Sc2MoO6 in P42/mnm, (001) surface, 13.9 Å film / r2SCAN+D3(BJ)-ATM / EA 2.51 eV
ordered Ga0.75Al0.25As0.75Sb0.25 in R3m, rhombohedral, (11-20) face, thickness t = 6.1 Å / r²SCAN / EA 4.78 eV
Tl2Pb2Se3 in C2/m, monoclinic, (110) face, thickness t = 4.1 Å / r2SCAN+SOC / EA 3.62 eV
B4PAs2Sb in R3m, rhombohedral, (11-20) face, thickness t = 8.5 Å / MVS / EA 4.68 eV
alpha-gallium(II) bromide, (001) face, thickness t = 10.0 Å / SOGGA / EA 3.41 eV
Pb4CdS3Se2 in I4mm, tetragonal, (100) face, thickness t = 8.4 Å / HSE06 / EA 3.22 eV
monoclinic hafnium dioxide, (100) face, thickness t = 15.1 Å / GGA-PBEsol / EA 3.63 eV; vs observed: HfO2 (phase not stated): electron affinity 2.5 eV
AgZnInTe3 in Cm, (010) surface, 6.7 Å film / vdW-DF3-opt1 / EA 4.20 eV
HgS in P42/mnm, (101) surface, 14.4 Å film / r²SCAN / EA 3.82 eV
CaMg2S3 in Immm, (010) surface, 13.5 Å film / GGA-PBEsol / EA 2.13 eV
ordered Cd0.4Hg0.6Te in Imm2, orthorhombic, (100) face, thickness t = 4.6 Å / BEEF-vdW / EA 3.91 eV
Mg2Cd3Se2Te3 in I-4m2, (100) surface, 4.5 Å film / r²SCAN / EA 3.61 eV
ordered In0.2Ga0.8P0.8As0.2 in R3m, rhombohedral, (11-20) face, thickness t = 3.9 Å / HSE06 / EA 3.43 eV
Sb2SeTe2 in P-1, triclinic, 2D sheet, 1-layer-thick film / rVV10 / EA 4.69 eV
SnWMoS6 in Cm, monoclinic, 2D sheet, layer count 2 / r2SCAN+D3(BJ) / EA 5.14 eV
HfSnPtSe6, 2D sheet / HISS / EA 4.61 eV